DFT results

Within r2SCAN meta-GGA, monoclinic ordered CoAs0.25P0.75 in #6 is found to have a Co–P nearest-neighbor distance of 2.17 angstrom and a Co–As nearest-neighbor distance of 2.29 angstrom.
Within r2SCAN meta-GGA, Sr2Mn2OSe2F2 in I4/mmm is found to have a maximum sphere-projected spin moment of 3.94 Bohr magnetons, a splitting between spin-up and spin-down bands averaged over the top 1 eV of filled states of 0.528 eV and an average spin splitting in the lowest 1 eV of unoccupied states of 0.24 eV.